Computed values

Formula  System  Method  Remark  Core-level Ru 3d5/2 binding-energy shift (relative to the substrate's own line) [eV]  Initial-state part of the Ru 3d5/2 shift (relative to the substrate's own line) [eV]  Final-state (screening) part of the Ru 3d5/2 shift (relative to the substrate's own line) [eV]
pristine RuAl (110) facet  surface Ru atom (bonded to 6 Al and 4 Ru, and to S of the adsorbate; 0.1 Å above the adsorbate-free surface's top heavy atom; one of 2 alike) beside adsorbed atomic S, surface coverage 1.00 nm⁻²  r²SCAN ΔSCF on r²SCAN+rVV10 geometries  its lab check passed, but had no case like this  0.32  0.40  -0.08